Calculated properties

Within r²SCAN+SOC, a neutral Hf-site vacancy (V_Hf) in HfTiWGe6 (P2, No. 3) (supercell size: 36 atoms) is found to have a density of states within about 0.4 eV of the Fermi energy of 0.341 states/eV per atom.

A neutral Se-site vacancy (V_Se) in K2Sc2Bi2Se (I4/mmm, No. 139) (supercell size: 35 atoms) was studied in HLE17, where its density of states within about 0.4 eV of the Fermi energy equals 0.352 states/eV per atom.

Within PBEsol, neutral interstitial H (H_i) in WRuNi2 (P4/mmm, No. 123) (supercell size: 32 atoms) is found to have a density of states within about 0.4 eV of the Fermi energy of 0.734 states/eV per atom.

Within BEEF-vdW, Cd substituting for Ti in L12 TiAl3 (Pm-3m) (1 in 8) is found to have a density of states within about 0.4 eV of the Fermi energy of 0.531 states/eV per atom.

Within AM05, Ta2Nb2TiC5 (C2/m) is found to have a density of states within about 0.4 eV of the Fermi energy of 0.323 states/eV per atom.

A Hf dopant on a Ca site (Hf_Ca) (site 2 of 3) in SrCa5Mg4 (P4/mmm, No. 123) (substituted fraction x = 1/20) was studied in r2SCAN, where its density of states within about 0.4 eV of the Fermi energy equals 0.892 states/eV per atom.

Within r²SCAN+D3(BJ), CaMgCu (Pbcm, No. 57) is found to have a density of states within about 0.4 eV of the Fermi energy of 0.476 states/eV per atom.

Within r²SCAN+SOC, TaV2Ru (F-43m, No. 216) is found to have a density of states within about 0.4 eV of the Fermi energy of 0.755 states/eV per atom.

Within r2SCAN, a Bi dopant on a Se site (Bi_Se) (site 2 of 4) in TaMo4S6Se4 (Cm, No. 8) (substituted fraction x = 1/8) is found to have a density of states within about 0.4 eV of the Fermi energy of 0.309 states/eV per atom.

P substituting for Se (site 4 of 7) in NbW3Se7Te (P3m1) (1 in 21) was studied in GFN1-xTB (tight binding), where its density of states within about 0.4 eV of the Fermi energy equals 0.410 states/eV per atom.

Within LDA, a neutral In-on-Sn antisite (In_Sn) (next to 3 Ag, 3 In and 6 Sn) in Ag3In7Sn2 (P3m1, No. 156) (supercell size: 36 atoms) is found to have a density of states within about 0.4 eV of the Fermi energy of 0.394 states/eV per atom.

A Ta dopant on a Zr site (Ta_Zr) (14-fold site) in Zr6CoGa2 (P-62m, No. 189) (doped with 8.33% tantalum) was studied in HSEsol, where its density of states within about 0.4 eV of the Fermi energy equals 0.750 states/eV per atom.